First-principles data

ωB97M-V//r2SCAN+rVV10 with a CCSD(T) cluster correction predicts that the etch step (*O)3SiF + Cl2(g) → (*O)2SiClF + *OCl (Cl2 breaking the Si-O back bond) on amorphous SiO<sub>2</sub> with 4.1×10¹⁴ F atoms/cm² (bonded neighbors of one Si in the initial state: F (1.56 Å), O (1.61 Å), O (1.62 Å), O (1.63 Å), lateral cell area 1.45 nm²) (remark: not checked against measurements; one patch of a glass that a learned potential made; one site of one small amorphous model; the surface is metastable, as it has a lower form) has an initial-state adsorption energy E<sub>ads</sub> (negative values indicate binding) of -0.36 eV and an energy change from the separated reactants to the product of 0.38 eV. HSE06-D3(BJ)//r2SCAN+rVV10 gives the reaction CH3(g) + H* → CH4(g) (abstraction by a radical) at a surface Ge atom on H-passivated Ge(001)-(2×1) (surface supercell of 2.56 nm²) (remark: not checked against measurements) a binding energy before reaction (negative if bound) of -0.18 eV, an energy change on going from the separated reactants to the separated products of -1.61 eV, an E(adsorbed products) − E(separated reactants), before desorption of -1.78 eV and an E<sub>des</sub> (product) of 0.17 eV.